[r2SCAN+DMFT at 600 K with a fixed double counting] Fe3Ag3Au2 (P4/mmm), double counting: fixed, bands: r2scan, kelvin: 600: resistivity's change with a tenth of the assumed scattering rate = 33 %, paramagnet's power factor at 600 K by DMFT = 0.0 μW/(cm K²), electrons' thermal conductivity at 600 K by DMFT = 23.9 W/(m K)
[r2SCAN+DMFT at 600 K] Mn3LiGe2Te6 (C2/m, no. 12), double counting: following, bands: r2scan, kelvin: 600: resistivity's change with a tenth of the assumed scattering rate = 13 %, paramagnet's power factor at 600 K by DMFT = 2.5 μW/(cm K²), paramagnet's electronic thermal conductivity at 600 K by DMFT = 5.9 W/(m K)
[r2SCAN+DMFT at 600 K with a fixed double counting] Pd2Mn (Immm, no. 71), double counting: fixed, bands: r2scan, kelvin: 600: resistivity's change with a tenth of the assumed scattering rate = 30 %, paramagnet's power factor at 600 K by DMFT = 16.1 μW/(cm K²), paramagnet's electronic thermal conductivity at 600 K by DMFT = 19.7 W/(m K)
[r2SCAN+DMFT at 600 K with a fixed double counting] Ga6Ir4MnGe2 (I4122, no. 98), double counting: fixed, bands: r2scan, kelvin: 600: resistivity's change with a tenth of the assumed scattering rate = 30 %, paramagnet's electronic thermal conductivity at 600 K by DMFT = 3.6 W/(m K)
[r2SCAN+DMFT at 600 K with a fixed double counting] Fe2YB2 (I4/mmm, no. 139), double counting: fixed, bands: r2scan, kelvin: 600: resistivity's change with a tenth of the assumed scattering rate = 44 %, paramagnet's electronic thermal conductivity at 600 K by DMFT = 18.6 W/(m K)
[r2SCAN+DMFT at 600 K] TcOsMg2O6 (R3, no. 146), double counting: following, bands: r2scan, kelvin: 600: resistivity's change with a tenth of the assumed scattering rate = 29 %, paramagnet's power factor at 600 K by DMFT = 1.2 μW/(cm K²), paramagnet's electronic thermal conductivity at 600 K by DMFT = 5.0 W/(m K)
[PBEsol+DMFT at 600 K with a fixed double counting] Al4Ga2Ru9Fe2Ta (C2/m, no. 12), double counting: fixed, bands: pbesol, kelvin: 600: resistivity's change with a tenth of the assumed scattering rate = 46 %
[r2SCAN+DMFT at 600 K with a fixed double counting] Fe2ZnCuS4 (I-42m, no. 121), double counting: fixed, bands: r2scan, kelvin: 600: resistivity's change with a tenth of the assumed scattering rate = 6 %, paramagnet's power factor at 600 K by DMFT = 0.0 μW/(cm K²), paramagnet's electronic thermal conductivity at 600 K by DMFT = 3.8 W/(m K)